formula & case & functional & remark & result \\
\hline
amorphous In-Ga mixed oxide with a molar In-to-Ga ratio of 3:1 & O atom (bonded to 2 In and 1 Ga; 3.51 Å from the defect) at an O vacancy with one H 3.7 Å away (charge -1; as H on metal; the missing O was bonded to 2 In and 1 Ga; the metals nearest to the vacant site are In at 2.0 Å, In at 2.0 Å, In at 3.4 Å, In at 3.4 Å and In at 3.5 Å) & DFT-r2SCAN & such values missed their lab check; a learned potential made the glass; metals trap two of the electrons, and in HSE06 such forms are almost never as stable as charge +1 & quadrupole coupling C_Q of ¹⁷O 5.04 MHz; field-gradient asymmetry η 0.29 \\
In-Ga-Zn oxide (amorphous, 10:1:1 metal atomic ratio) & O atom (bonded to 4 In; 3.00 Å from the defect) at an O vacancy holding one H (charge -1; as H on metal; the missing O was bonded to 3 In and 1 Ga; nearest metals In at 1.8 Å, Ga at 1.9 Å, In at 2.4 Å, In at 2.8 Å and In at 3.4 Å) & DFT-r2SCAN & such values missed their lab check; a learned potential made the glass; it may ionize in a larger cell; metals trap two of the electrons, and in HSE06 such forms are almost never as stable as charge +1 & quadrupole coupling C_Q of ¹⁷O 2.15 MHz; field-gradient asymmetry η 0.08 \\
In-Ga-Zn oxide (amorphous, 2:3:1 metal atomic ratio) & O atom (bonded to 1 In, 1 Ga and 1 Zn at 1.81 to 2.06 Å), quenched structure 7, no defects & HSE06 on r2SCAN geometries & such values missed their lab check; a learned potential made the glass & quadrupole coupling C_Q of ¹⁷O 5.38 MHz \\
In-Ga-Zn oxide (amorphous, 3:2:1 metal atomic ratio) & O atom (bonded to 2 In and 1 Ga; 3.29 Å from the defect) at interstitial H (charge -1; as a hydroxyl; nearest metals In at 2.6 Å, Zn at 2.6 Å, In at 2.7 Å, Ga at 2.8 Å and Ga at 3.0 Å) & DFT-r2SCAN & such values missed their lab check; a learned potential made the glass; it may ionize in a larger cell; metals trap two of the electrons, and in HSE06 such forms are almost never as stable as charge +1 & quadrupole coupling C_Q of ¹⁷O 4.79 MHz; field-gradient asymmetry η 0.33 \\
amorphous In-Ga mixed oxide with a molar In-to-Ga ratio of 1:2 & O atom (bonded to 2 In and 2 Ga at 1.86 to 2.55 Å), quenched structure 8, no defects & DFT-r2SCAN & such values missed their lab check; a learned potential made the glass & quadrupole coupling C_Q of ¹⁷O 4.06 MHz; field-gradient asymmetry η 0.11 \\
amorphous In-Zn mixed oxide with a molar In-to-Zn ratio of 1:1 & O atom (bonded to 3 In and 1 Zn; 3.16 Å from the defect) at an O vacancy holding one H (charge +1; as H on metal; the missing O was bonded to 3 In; nearest metals In at 1.9 Å, In at 2.3 Å, In at 2.6 Å, Zn at 3.3 Å and Zn at 3.3 Å) & HSE06 on r2SCAN geometries & such values missed their lab check; a learned potential made the glass; includes a lasting rearrangement of the glass & quadrupole coupling C_Q of ¹⁷O 2.86 MHz \\
amorphous In-Zn mixed oxide with a molar In-to-Zn ratio of 1:2 & O atom (bonded to 1 In and 3 Zn; to 2 In and 2 Zn without the defect; 2.45 Å from the defect) at an O vacancy holding two H (charge +2; as one H on metal and a hydroxyl; the missing O was bonded to 1 In and 3 Zn; nearest metals Zn at 1.9 Å, Zn at 2.0 Å, In at 2.2 Å, Zn at 2.2 Å and Zn at 2.8 Å) & DFT-r2SCAN & such values missed their lab check; a learned potential made the glass & quadrupole coupling C_Q of ¹⁷O -2.32 MHz; field-gradient asymmetry η 0.53 \\
In-Ga-Zn oxide (amorphous, 2:1:2 metal atomic ratio) & O atom (bonded to 3 In and 1 Zn; 2.56 Å from the defect) at interstitial H (charge -1; as H on metal; nearest metals Zn at 1.6 Å, In at 2.1 Å, In at 2.6 Å, In at 3.0 Å and In at 3.4 Å) & LAK on r2SCAN geometries & such values missed their lab check; a learned potential made the glass; usually not the lowest form at this charge & quadrupole coupling C_Q of ¹⁷O -2.91 MHz \\
amorphous In-Ga-Zn oxide (In:Ga:Zn = 1:2:1) & O atom (bonded to 1 In and 2 Ga; 3.61 Å from the defect) at an O vacancy holding two H (charge +2; as one H on metal and a hydroxyl; the missing O was bonded to 1 In, 1 Ga and 1 Zn; nearest metals Zn at 1.9 Å, Ga at 2.1 Å, In at 2.9 Å, Ga at 3.3 Å and Ga at 3.3 Å) & HSE06 on r2SCAN geometries & such values missed their lab check; a learned potential made the glass & quadrupole coupling C_Q of ¹⁷O -3.91 MHz \\
amorphous InGaZnO4 & O atom (bonded to 1 In, 1 Ga and 1 Zn; 2.68 Å from the defect) at interstitial H (charge +1; as a hydroxyl; nearest metals Ga at 2.5 Å, Ga at 2.5 Å, In at 2.8 Å, In at 2.8 Å and Ga at 3.2 Å) & HSE06 on r2SCAN geometries & such values missed their lab check; a learned potential made the glass; includes a lasting rearrangement of the glass; the sign means little, as η is near 1 & quadrupole coupling C_Q of ¹⁷O -5.07 MHz \\
In-Ga-Zn oxide (amorphous, 3:1:1 metal atomic ratio) & O atom (bonded to 2 In and 2 Zn; 3.57 Å from the defect) at interstitial H (charge -1; as a hydroxyl; nearest metals Ga at 2.4 Å, Zn at 2.5 Å, In at 2.6 Å, In at 2.8 Å and In at 2.9 Å) & DFT-r2SCAN & such values missed their lab check; a learned potential made the glass; it may ionize in a larger cell; metals trap two of the electrons, and in HSE06 such forms are almost never as stable as charge +1; includes a lasting rearrangement of the glass & quadrupole coupling C_Q of ¹⁷O -1.83 MHz; field-gradient asymmetry η 0.23 \\
In-Ga-Zn oxide (amorphous, 1:1:2 metal atomic ratio) & O atom (bonded to 1 In, 1 Ga and 2 Zn; 3.99 Å from the defect) at interstitial H (charge -1; as H on metal; nearest metals Zn at 1.6 Å, Ga at 1.8 Å, Zn at 2.9 Å, Ga at 3.0 Å and Ga at 3.3 Å) & LAK on r2SCAN geometries & such values missed their lab check; a learned potential made the glass; usually not the lowest form at this charge; includes a lasting rearrangement of the glass & quadrupole coupling C_Q of ¹⁷O 3.02 MHz \\
amorphous In-Ga-Zn oxide (In:Ga:Zn = 2:1:3) & O atom (bonded to 2 In and 1 Zn at 1.98 to 2.15 Å), defect-free, quenched sample 4 & DFT-r2SCAN & such values missed their lab check; a learned potential made the glass & quadrupole coupling C_Q of ¹⁷O -3.57 MHz; field-gradient asymmetry η 0.32 \\
amorphous In-Zn mixed oxide with a molar In-to-Zn ratio of 1:3 & O atom (bonded to 2 In and 2 Zn; 2.81 Å from the defect) at an O vacancy holding two H (charge 0; as two H on metals; the missing O was bonded to 3 In and 1 Zn; nearest metals In at 1.7 Å, Zn at 2.3 Å, In at 2.4 Å, In at 2.7 Å and In at 3.6 Å) & DFT-r2SCAN & such values missed their lab check; a learned potential made the glass & quadrupole coupling C_Q of ¹⁷O -2.27 MHz; field-gradient asymmetry η 0.49 \\
amorphous Ga-Zn mixed oxide with a molar Ga-to-Zn ratio of 1:2 & O atom (bonded to 1 Ga and 2 Zn; 3.22 Å from the defect) at an O vacancy holding one H (charge +1; as H on metal; the missing O was bonded to 1 Ga and 3 Zn; nearest metals Zn at 1.8 Å, Zn at 1.9 Å, Zn at 2.8 Å, Ga at 3.0 Å and Zn at 3.2 Å) & LAK on r2SCAN geometries & such values missed their lab check; a learned potential made the glass; includes a lasting rearrangement of the glass & quadrupole coupling C_Q of ¹⁷O -3.02 MHz \\
amorphous In-Ga mixed oxide with a molar In-to-Ga ratio of 2:1 & O atom (bonded to 3 In and 1 Ga; 3.95 Å from the defect) at interstitial H (charge -1; as a hydroxyl; nearest metals Ga at 2.5 Å, In at 2.6 Å, In at 2.7 Å, Ga at 2.8 Å and In at 3.5 Å) & HSE06 on r2SCAN geometries & such values missed their lab check; a learned potential made the glass; it may ionize in a larger cell; metals trap two of the electrons, and in HSE06 such forms are almost never as stable as charge +1 & quadrupole coupling C_Q of ¹⁷O 2.38 MHz \\
amorphous In-Ga oxide (In:Ga = 1:1) & O atom (bonded to 4 Ga; 3.16 Å from the defect) at an O vacancy (charge 0; the missing O was bonded to 1 In and 2 Ga; nearest metals In at 1.3 Å, Ga at 1.6 Å, In at 3.5 Å, Ga at 3.5 Å and Ga at 3.5 Å) & DFT-r2SCAN & such values missed their lab check; a learned potential made the glass; includes a lasting rearrangement of the glass & quadrupole coupling C_Q of ¹⁷O -4.14 MHz; field-gradient asymmetry η 0.09 \\
amorphous In-Ga-Zn oxide (In:Ga:Zn = 1:3:2) & O atom (bonded to 2 Ga and 2 Zn; 3.33 Å from the defect) at interstitial H (charge -1; as a hydroxyl; nearest metals Ga at 2.4 Å, Zn at 2.5 Å, In at 2.6 Å, Zn at 2.8 Å and Zn at 2.8 Å) & HSE06 on r2SCAN geometries & such values missed their lab check; a learned potential made the glass; metals trap two of the electrons, and in HSE06 such forms are almost never as stable as charge +1 & quadrupole coupling C_Q of ¹⁷O -3.25 MHz \\
amorphous In-Zn mixed oxide with a molar In-to-Zn ratio of 2:1 & O atom (bonded to 3 In and 1 Zn; to 4 In and 1 Zn without the defect; 4.00 Å from the defect) at an O vacancy holding two H (charge +2; as one H on metal and a hydroxyl; the missing O was bonded to 2 In and 2 Zn; nearest metals Zn at 2.2 Å, In at 2.2 Å, Zn at 2.3 Å, In at 2.6 Å and In at 2.9 Å) & DFT-r2SCAN & such values missed their lab check; a learned potential made the glass; includes a lasting rearrangement of the glass & quadrupole coupling C_Q of ¹⁷O -1.56 MHz; field-gradient asymmetry η 0.77 \\
amorphous Ga-Zn oxide (Ga:Zn = 5:1) & O atom (bonded to 3 Ga at 1.80 to 1.88 Å), defect-free, quenched sample 4 & DFT-r2SCAN & such values missed their lab check; a learned potential made the glass & quadrupole coupling C_Q of ¹⁷O 4.61 MHz; field-gradient asymmetry η 0.56 \\
amorphous In-Zn mixed oxide with a molar In-to-Zn ratio of 1:5 & O atom (bonded to 3 In and 1 Zn; 3.08 Å from the defect) at interstitial H (charge -1; as a hydroxyl; nearest metals Zn at 2.4 Å, Zn at 2.5 Å, Zn at 2.7 Å, Zn at 2.8 Å and In at 2.8 Å) & DFT-r2SCAN & such values missed their lab check; a learned potential made the glass; it may ionize in a larger cell; metals trap two of the electrons, and in HSE06 such forms are almost never as stable as charge +1; includes a lasting rearrangement of the glass & quadrupole coupling C_Q of ¹⁷O -2.25 MHz; field-gradient asymmetry η 0.50 \\
amorphous In-Ga-Zn oxide (In:Ga:Zn = 1:3:6) & O atom (bonded to 2 In and 1 Zn; to 2 In, 1 Ga and 1 Zn without the defect; 2.80 Å from the defect) at an O vacancy (charge +2; the missing O was bonded to 3 In and 1 Zn; nearest metals Zn at 2.4 Å, In at 2.4 Å, In at 2.5 Å, In at 2.7 Å and In at 2.9 Å) & LAK on r2SCAN geometries & such values missed their lab check; a learned potential made the glass; includes a lasting rearrangement of the glass & quadrupole coupling C_Q of ¹⁷O 3.31 MHz \\
amorphous In-Ga mixed oxide with a molar In-to-Ga ratio of 1:5 & O atom (bonded to 3 Ga; 2.86 Å from the defect) at an O vacancy (charge +2; the missing O was bonded to 1 In and 2 Ga; nearest metals In at 2.3 Å, Ga at 2.5 Å, Ga at 2.9 Å, Ga at 3.1 Å and Ga at 3.3 Å) & DFT-r2SCAN & such values missed their lab check; a learned potential made the glass; includes a lasting rearrangement of the glass & quadrupole coupling C_Q of ¹⁷O 4.09 MHz; field-gradient asymmetry η 0.52 \\
amorphous In-Zn oxide (In:Zn = 5:1) & O atom (bonded to 3 In; 3.75 Å from the defect) at an O vacancy holding two H (charge +2; as one H on metal and a hydroxyl; the missing O was bonded to 3 In; nearest metals In at 1.9 Å, In at 2.2 Å, In at 2.7 Å, In at 3.1 Å and In at 3.3 Å) & DFT-r2SCAN & such values missed their lab check; a learned potential made the glass & quadrupole coupling C_Q of ¹⁷O 4.84 MHz; field-gradient asymmetry η 0.46 \\
In-Ga-Zn oxide (amorphous, 1:4:1 metal atomic ratio) & O atom (bonded to 3 Ga; 2.85 Å from the defect) at interstitial H (charge -1; as H on metal; nearest metals Ga at 1.6 Å, Ga at 2.1 Å, In at 3.1 Å, Ga at 3.3 Å and Ga at 3.4 Å) & LAK on r2SCAN geometries & such values missed their lab check; a learned potential made the glass; usually not the lowest form at this charge; includes a lasting rearrangement of the glass & quadrupole coupling C_Q of ¹⁷O 5.02 MHz \\
amorphous Ga-Zn oxide (Ga:Zn = 1:5) & O atom (bonded to 1 Ga and 3 Zn; 3.81 Å from the defect) at interstitial H (charge +1; as a hydroxyl; nearest metals Zn at 2.5 Å, Ga at 2.5 Å, Zn at 2.5 Å, Zn at 2.6 Å and Zn at 2.7 Å) & DFT-r2SCAN & such values missed their lab check; a learned potential made the glass & quadrupole coupling C_Q of ¹⁷O -2.89 MHz; field-gradient asymmetry η 0.38 \\
amorphous Ga-Zn oxide (Ga:Zn = 1:1) & O atom (neighbours Ga at 1.84 Å (which has 4 O), Zn at 1.92 Å (3 O), Zn at 1.93 Å (4 O); 2.82 Å from the defect) at an O vacancy holding one H (charge -1; as H on metal; the missing O was bonded to 1 Ga and 3 Zn; nearest metals Zn at 1.7 Å, Zn at 1.9 Å, Ga at 2.2 Å, Zn at 2.6 Å and Ga at 3.2 Å) & HSE06 on r2SCAN geometries & such values missed their lab check; a learned potential made the glass; metals trap two of the electrons & quadrupole coupling C_Q of ¹⁷O 4.80 MHz; field-gradient asymmetry η 0.50 \\
In2O3 (amorphous) & O atom (bonded to 4 In at 2.19 to 2.27 Å), quenched structure 5, no defects & DFT-r2SCAN & such values missed their lab check; a learned potential made the glass & quadrupole coupling C_Q of ¹⁷O 0.75 MHz; field-gradient asymmetry η 0.84 \\
amorphous In-Ga-Zn oxide (In:Ga:Zn = 5:1:3) & O atom (bonded to 1 In, 1 Ga and 1 Zn; 2.70 Å from the defect) at an O vacancy holding one H (charge -1; as H on metal; the missing O was bonded to 4 In; nearest metals In at 1.7 Å, In at 1.8 Å, In at 2.2 Å, In at 2.4 Å and Zn at 3.2 Å) & HSE06 on r2SCAN geometries & such values missed their lab check; a learned potential made the glass; it may ionize in a larger cell; metals trap two of the electrons, and in HSE06 such forms are almost never as stable as charge +1 & quadrupole coupling C_Q of ¹⁷O 4.83 MHz \\
Ga2O3 (amorphous) & O atom (of a hydroxyl; neighbours Ga at 1.83 Å (which has 4 O), Ga at 2.03 Å (6 O); H at 0.978 Å; 0.98 Å from the defect) at interstitial H (charge -1; as a hydroxyl; nearest metals Ga at 2.3 Å, Ga at 2.5 Å, Ga at 2.7 Å, Ga at 2.8 Å and Ga at 3.0 Å) & LAK on r2SCAN geometries & such values missed their lab check; a learned potential made the glass; metals trap two of the electrons; includes a lasting rearrangement of the glass & quadrupole coupling C_Q of ¹⁷O 7.42 MHz; field-gradient asymmetry η 0.68 \\
In-Ga-Zn oxide (amorphous, 3:1:2 metal atomic ratio) & O atom (bonded to 3 In and 1 Zn; 3.87 Å from the defect) at an O vacancy holding one H (charge +1; as H on metal; the missing O was bonded to 1 In and 2 Zn; nearest metals Zn at 1.9 Å, Zn at 2.0 Å, In at 2.1 Å, In at 3.3 Å and Ga at 3.4 Å) & DFT-r2SCAN & such values missed their lab check; a learned potential made the glass & quadrupole coupling C_Q of ¹⁷O -2.81 MHz; field-gradient asymmetry η 0.59 \\
amorphous Ga-Zn mixed oxide with a molar Ga-to-Zn ratio of 2:1 & O atom (bonded to 2 Ga and 2 Zn; to 3 Ga without the defect; 2.67 Å from the defect) at interstitial H (charge -1; as H on metal; nearest metals Zn at 1.7 Å, Ga at 1.7 Å, Ga at 3.2 Å, Ga at 3.3 Å and Ga at 3.4 Å) & LAK on r2SCAN geometries & such values missed their lab check; a learned potential made the glass; usually not the lowest form at this charge; includes a lasting rearrangement of the glass & quadrupole coupling C_Q of ¹⁷O 3.80 MHz \\